Simulation summary

We ran rev-vdW-DF2 on the reaction RuCp2* → Ru(Cp)* + (Cp)* on Ru(0001) precovered with 7.5 CO per nm² (1.59 nm² cell) (remark: DFT didn't follow the whole path) and found that its Ru-C bond length in the transition state (breaking bond) is 2.19 Å, its imaginary frequency of the transition state (magnitude, rigid slab) is 82 cm^-1, its net adsorbate charge at the transition state from Bader analysis is 0.35 e and its ΔE$_{ZPE}$‡ for the forward reaction is -0.06 eV.